DFT results

Task: estimate the r2SCAN with a full core hole result for an O atom (neighbours Ga at 1.85 Å (which has 4 O), Zn at 1.88 Å (4 O), Ga at 1.92 Å (4 O)) in amorphous InGaZnO_x (In/Ga/Zn molar ratio 1/3/2) (quenched, defect-free, sample ID 8, 1 eV broadening applied, energy calibrant: measured ZnO peak) (remark: not checked against measurements; a learned potential made the glass).
Answer: peak cross-section of the O K-edge absorption (1st of 3 peaks) 1.44 Mb, peak cross-section of the O K-edge absorption (2nd of 3 peaks) 0.94 Mb and peak cross-section of the O K-edge absorption (3rd of 3 peaks) 0.39 Mb